DFT results

Task: estimate the WC result for germanium carbide (GeC) (P4₂/mnm).
Answer: calculated smallest direct gap 2.230 eV

Task: estimate the DFT (PBEsol) result for Fr2MnI4Cl2 (I4/mmm) (remark: doubtful: the cell and its end members may not have kept one structure).
Answer: energy of mixing from Fr2MnCl6 and Fr2MnI6 in the Fm-3m structure 10.05 meV/atom

Task: estimate the MACE-MPA-0 (machine-learned potential) result for Co1 Ge2 Mn1 Sc1 (F222).
Answer: highest zone-centre vibration of the computed cell 298.4 cm⁻¹

Task: estimate the DFT (PBEsol) result for Hf2 N6 Nb1 Zr3 (P6̄2m) (remark: without LO-TO splitting).
Answer: highest zone-center phonon 655 cm⁻¹